gaseous Al(C2H5)2F, N2 bath gas at 100 Pa, reactant at 10 Pa
functional: unimolecular rate theory on PBE0-D3(BJ)
remark: the same calculation in ωB97M-V missed its lab check on main-group rates
log10 of the total first-order rate constant for one-step unimolecular decomposition, in s⁻¹, at 100 °C: -7.1
log10 of the total first-order rate constant for one-step unimolecular decomposition, in s⁻¹, at 200 °C: -2.9
log10 of the total first-order rate constant for one-step unimolecular decomposition, in s⁻¹, at 300 °C: -0.1
log10 of the total first-order rate constant for one-step unimolecular decomposition, in s⁻¹, at 400 °C: 1.8
temperature giving a total first-order rate constant of 0.01 s⁻¹ for one-step unimolecular decomposition: 230 °C

gaseous CHF3, N2 bath gas at 100 Pa, reactant at 10 Pa
functional: unimolecular rate theory on ωB97M(2)//PBE0-D3(BJ)
remark: the same calculation in ωB97M-V missed its lab check on main-group rates
log10 of the total first-order rate constant for one-step unimolecular decomposition, in s⁻¹, at 100 °C: -28.7
log10 of the total first-order rate constant for one-step unimolecular decomposition, in s⁻¹, at 200 °C: -19.9
log10 of the total first-order rate constant for one-step unimolecular decomposition, in s⁻¹, at 300 °C: -14.2
log10 of the total first-order rate constant for one-step unimolecular decomposition, in s⁻¹, at 400 °C: -10.3

gaseous Zr(CH3)2Cp2, N2 bath gas at 100 Pa, reactant at 10 Pa
functional: unimolecular rate theory on ωB97M-V//PBE0-D3(BJ)
remark: this method missed its lab check on main-group rates; faster routes may be missing
log10 of the total first-order rate constant for one-step unimolecular decomposition, in s⁻¹, at 100 °C: -12.0
log10 of the total first-order rate constant for one-step unimolecular decomposition, in s⁻¹, at 200 °C: -6.9
log10 of the total first-order rate constant for one-step unimolecular decomposition, in s⁻¹, at 300 °C: -3.5
log10 of the total first-order rate constant for one-step unimolecular decomposition, in s⁻¹, at 400 °C: -1.0
temperature giving a total first-order rate constant of 0.01 s⁻¹ for one-step unimolecular decomposition: 355 °C

gaseous AlH(CH3)I, N2 bath gas at 100 Pa, reactant at 10 Pa
functional: unimolecular rate theory on PBE0-D3(BJ)
remark: the same calculation in ωB97M-V missed its lab check on main-group rates; faster routes may be missing
log10 of the total first-order rate constant for one-step unimolecular decomposition, in s⁻¹, at 100 °C: -21.2
log10 of the total first-order rate constant for one-step unimolecular decomposition, in s⁻¹, at 200 °C: -13.7
log10 of the total first-order rate constant for one-step unimolecular decomposition, in s⁻¹, at 300 °C: -9.1
log10 of the total first-order rate constant for one-step unimolecular decomposition, in s⁻¹, at 400 °C: -5.8
temperature giving a total first-order rate constant of 0.01 s⁻¹ for one-step unimolecular decomposition: 575 °C